DFT results

1. Rb2FeBr5 in I4mm: r2SCAN (remark: not the ground state; doubtful) electron band mass 3.84 mₑ
2. HgIn₄Te₃ in Pmmm: r2SCAN (remark: doubtful) energy relative to the P2/c ordering 20.32 meV/atom
3. CuO₂Pb in Cmmm: HSE06 lowest zone-centre optic mode frequency (negative when imaginary) -93.76 cm^-1
4. Al₂CdFeRh₄ in P4/mmm: PBEsol speed of sound (shear waves, polycrystal) 3.099 km s⁻¹, Debye characteristic temperature from elastic data 429.5 K
5. As₃Pd₄SbSr₂ in P4̄m2: WC calculated energy gap 0.0 eV
6. Hf₅Ni₃ in P4/mmm: r2SCAN volume 17 Å3/atom
7. Cd₂S₃SeZn₂ in R3m: r2SCAN volume 23 Å3/atom
8. Co₆SbSi in P4/mmm, uniaxial strain ε = -0.75% along [001]: SevenNet-l3i5 (machine-learned potential) energy difference ΔE with respect to the unstrained lattice 0.209 meV/atom, uniaxial stress σ (positive in tension) -0.738 GPa
9. Ga₂In₂STe₅ in Cm, biaxially strained by +3% in the (100) plane: HSE06 lattice constant a 14.06 Å, unit-cell parameter b 4.327 Å, c 12.63 Å, density 4.963 g/cm^3, average nearest-neighbour interatomic distance 2.609 Å, shortest S–X distance (X in the first shell) 2.521 Å
10. C₉H₉NO₂ in P1̄, biaxially strained by +2.4% in the (001) plane: r2SCAN+D3(BJ) (remark: doubtful) electron band mass 1.55 mₑ
11. Ba3SnO4 in Amm2: HSE06 calculated energy gap 2.5 eV
12. Al₂AsInP₂ in P3m1, using the GaAl₂P₂As cell parameters: MVS calculated Eg^dir 1.915 eV
13. C₆GeSnZr₆ in R3m: MACE-MPA-0 (machine-learned potential) (remark: without LO-TO splitting) highest Γ-point phonon frequency 611 cm^-1
14. HfZr2Ag in P4/mmm: r2SCAN N(E) within ~0.2 eV of EF 0.790 states/eV per atom, average electron speed at the Fermi level 2.888 10⁵ m/s
15. infinite-layer GdNiO₂, 12 GPa: PBEsol+DMFT largest long-lived d-shell local moment in the paramagnetic state 0.672 Bohr magnetons, maximum instantaneous local moment of a d shell 1.072 Bohr magnetons, quasiparticle mass enhancement factor m*/mb 6.996
16. MoPtPdCu in F-43m: TASK calculated energy gap 0.0 eV
17. C₆HfSi₄Zr in Cm: SG4 formation energy from the elements -0.1 eV/atom
18. C₂Co₆GaMg in Fm3̄m: PET-OMat-S (machine-learned potential) speed of sound (longitudinal, polycrystalline) 6.832 km s⁻¹, speed of sound (shear waves, polycrystal) 3.771 km s⁻¹, Debye characteristic temperature from elastic data 570.9 K
19. CuF₆Sr₂ in Cmce, uniaxial ε_[100] = +1%, ε⊥ = 0: HSE06 calculated energy gap 5.5 eV
20. Cs₃NaNb₄O₁₂ in Im3̄m: PBEsol electron band mass 0.38 mₑ
21. IrLu₂Ru in Fm3̄m, using the Sc₂RuIr cell parameters: HSE06 elastic modulus C44 109.9 GPa, νH 0.306, speed of sound (longitudinal, polycrystalline) 4.875 km s⁻¹, speed of sound (shear waves, polycrystal) 2.577 km s⁻¹, Debye characteristic temperature from elastic data 338.2 K
22. AlTa₂W₈ in C2/m: PBEsol (remark: without LO-TO splitting) highest Γ-point phonon frequency 308 cm^-1
23. FeNb2S6 in Cm, -1.6% uniaxial strain along [010]: r2SCAN+rVV10 volume 18 Å3/atom
24. NbVSe4 in Pm: r2SCAN+D3(BJ) net spin moment 0.3 Bohr magnetons per atom